Calculated properties

Crystal, Space group, Functional, Bulk modulus [GPa]
hexagonal TeO3, P6322, r2SCAN, 161
tetragonal PtAg8, I4/mmm, r2SCAN, 117
Mn5Co6As, Immm, r2SCAN, 205
orthorhombic RbVO(PO4), P212121, r2SCAN+U, 38
Rb2Co3S4, Ibam, r2SCAN, 34
rhombohedral Ca2MnRh3, R-3m, r2SCAN, 109
rhombohedral CaMgS2, R-3m, r2SCAN, 70
monoclinic C8H17NO2, P21, r2SCAN+rVV10, 17
tetragonal CsCo2P2, I4/mmm, r2SCAN, 62
cubic Nb2MnFe, Fm-3m, r2SCAN, 209
monoclinic V4Cr2Al3C3, C2/c, r2SCAN, 165
rhombohedral Sr4Pt2Ag, R-3m, r2SCAN, 40
orthorhombic Sc3MgO, Cmmm, r2SCAN, 84
ScTa2Ir9, P4/mmm, r2SCAN, 316
Co2Si, Pnma, r2SCAN, 237
orthorhombic In3AsSe2S, Pmn21, r2SCAN+rVV10, 31
tetragonal ordered Hg0.5Cd0.5S2C2N2, I-4, r2SCAN, 9
orthorhombic Sr4Fe6O13, Iba2, r2SCAN+U, 126
monoclinic PtCu4Si, C2/m, r2SCAN, 184
orthorhombic CaZnAl, Imm2, r2SCAN, 53
tetragonal CaRuB, P4/nmm, r2SCAN+rVV10, 44
trigonal ordered Ba0.5Sr0.5AuSb, P-3m1, r2SCAN+rVV10, 55
monoclinic NaYO2, C2/c, r2SCAN, 101
tetragonal TiTa2W, P4/mmm, r2SCAN, 198